Calculated properties

HfO2 in Pca21, Si on Hf's site next to interstitial O, charge 0, C1 symmetry | RPBE at r²SCAN's lattice (remark: the structure may be metastable in r2SCAN) | bond length O-O (at the defect): 1.443 Å | mean distance from Si to 2 O neighbours (for the defect's Si): 1.765 Å
monoclinic zirconium(IV) oxide in P21/c, Cl–O defect pair (Cl_O–O_i), charge +1, at a 3-fold site of O, C1 symmetry | RPBE at r²SCAN's lattice | bond length O-O (at the defect): 1.498 Å